Simulation summary

r²SCAN shifted to the HSE06 gap run on GaTi4Se4S4 (F-43m) finished: refractive index at long wavelengths = 3.36, electronic permittivity = 11.3, refractive index at 589 nm = 3.31, onset of direct absorption at 1 per μm = 1.26 eV, computed onset above band gap = 0.34 eV, onset of direct absorption at 10 per μm = 1.36 eV
r²SCAN shifted to the HSE06 gap run on orthorhombic Dy2TiO5 finished: refractive index at long wavelengths = 1.97, electronic permittivity = 3.90, refractive index at 589 nm = 2.01, birefringence at long wavelengths = 0.022, birefringence at 589 nm = 0.024, Abbe number = 39